r2SCAN+rVV10 run on fluorinated bixbyite In2O3(111), with 3.4 F per nm², ligand transfer F* + AlCl(CH3)2 → CH3* + AlFCl(CH3), which hands CH3 to a top In atom (originally bonded to 3 O and 3 F; already with 1 CH3 in place of as many F), 1.78 nm² cell (remark: the reagent may bind far more strongly at the surface's O) finished: ZPE correction to the adsorption energy before reaction = 0.02 eV
HSE06 on r2SCAN geometries run on amorphous Ga-Zn oxide (Ga:Zn = 1:5), Ga atom (bonded to 4 O; 3.71 Å from the defect) at interstitial H (charge -1; as a hydroxyl; nearest metals Zn at 2.5 Å, Zn at 2.5 Å, Zn at 2.8 Å, Zn at 2.9 Å and Ga at 3.0 Å) (remark: such values missed their lab check; a learned potential made the glass; metals trap two of the electrons, and in HSE06 such forms are almost never as stable as charge +1; includes a lasting rearrangement of the glass) finished: C_Q (e²qQ/h) of ⁷¹Ga = -14.9 MHz
HSE06-D3(BJ) on r2SCAN+rVV10 geometries run on single F atom interacting with a perfect free-standing monolayer of 1H-MoS₂ (remark: r2SCAN+rVV10 missed the one such barrier measured; bonds of the sheet break open; partly strain, at r2SCAN+rVV10's lattice constant) finished: transition-state energy for permeation relative to the free atom = 2.20 eV, transition-state energy for crossing the sheet vs. ½ F₂ = 2.96 eV
ωB97M-V//ωB97X-D3(BJ) run on gas-phase ligand exchange Mo((CH3)3CN)2Cl2 + SiH3N(CH3)2 → Mo((CH3)3CN)2(N(CH3)2)Cl + SiH3Cl (remark: not checked against measurements) finished: ΔrH(298 K) = 4.5 kJ mol⁻¹, Gibbs free energy of reaction at 100 °C and 1 bar = 9.9 kJ mol⁻¹, Gibbs free energy of reaction at 200 °C and 1 bar = 11.8 kJ mol⁻¹, Gibbs free energy of reaction at 300 °C and 1 bar = 13.7 kJ mol⁻¹, Gibbs free energy of reaction at 400 °C and 1 bar = 15.6 kJ mol⁻¹